Compound, Space group, System, Method, Result
SiSSe, P3m1, -, PET-MAD-S 1.6+D3(BJ) (machine-learned potential), cell volume per atom 20 Å³ per atom
Li2AuGe, F-43m, on the lattice of Li2AuSn, PET-MAD-S 1.6 (machine-learned potential), lowest zone-center optical phonon frequency (negative if imaginary) 77.02 1/cm
ordered Hf₀.₅Zr₀.₅O₂, No. 115, uniaxially strained by +1% along [001], PET-OMAD-S (machine-learned potential), E_strained − E_unstrained 0.982 meV per atom; longitudinal stress in uniaxial tension (+) or compression (−) 2.749 GPa
Pt₃Ti, No. 221, lattice parameters set to TiCo₃ values, r²SCAN, average Fermi velocity 3.924 10⁵ m/s